formula  space group  functional  density [g/cm3]  decomposition energy (negative if stable) [meV per atom]  energy of cohesion [eV/atom]
Sr2SnGeO6  R-3  r2SCAN  6.35  45  5.23